DFT results

Sn_2 on TiN(111):F, with F in all sites of the next N layer, lowest-energy geometry found, no chemical reaction with the support
functional: DFT-PBEsol
remark: the same calculation in r2SCAN+rVV10 missed its lab check; the program warned about an electronic state; an idealized termination
cluster binding energy per atom with respect to atoms in vacuum (> 0 if bound): 1.46 eV

Bi_6/1T-SnS2 (monolayer), lowest-energy geometry found, no chemical reaction with the support
functional: r2SCAN+rVV10
remark: this method missed its lab check
cluster binding energy per atom with respect to atoms in vacuum (> 0 if bound): 2.09 eV
dissociation energy into adsorbed 4-atom and 2-atom clusters: 1.48 eV
dissociation energy into adsorbed 3-atom and 3-atom clusters: 1.44 eV

clean TaC(100) surface with an adsorbed Sn_4 cluster, lowest-energy geometry found, no chemical reaction with the support
functional: DFT-PBEsol
remark: the same calculation in r2SCAN+rVV10 missed its lab check; the program warned about an electronic state
cluster binding energy per atom with respect to atoms in vacuum (> 0 if bound): 3.86 eV

clean ZrN(100) surface with an adsorbed Sn_5 cluster, lowest-energy geometry found, no chemical reaction with the support
functional: DFT-PBEsol
remark: the same calculation in r2SCAN+rVV10 missed its lab check; the program warned about an electronic state
cluster binding energy per atom with respect to atoms in vacuum (> 0 if bound): 3.67 eV

5-atom Sb cluster on Ru(0001) covered by a full monolayer of H in fcc hollow sites, lowest-energy geometry found, no chemical reaction with the support
functional: DFT-PBEsol
remark: the same calculation in r2SCAN+rVV10 missed its lab check; a larger cell may hold a lower, longer shape
cluster binding energy per atom with respect to atoms in vacuum (> 0 if bound): 3.59 eV
dissociation energy into adsorbed 3-atom and 2-atom clusters: -0.47 eV

a 4-atom Sn cluster on bare wurtzite ZnO(10-10), lowest form found, unreacted with the surface
functional: rev-vdW-DF2
remark: the same calculation in r2SCAN+rVV10 missed its lab check; the program warned about an electronic state
cluster binding energy per atom with respect to atoms in vacuum (> 0 if bound): 3.19 eV

2-atom tungsten cluster on the bare (110) surface of rutile TiO2, lowest-energy geometry found, no chemical reaction with the support
functional: HSE06+D3(BJ)//r2SCAN+rVV10
remark: the same calculation in r2SCAN+rVV10 missed its lab check; rests on an intact structure that is metastable against reacting with the surface; depends on the slab's thickness
cluster binding energy per atom with respect to atoms in vacuum (> 0 if bound): 4.63 eV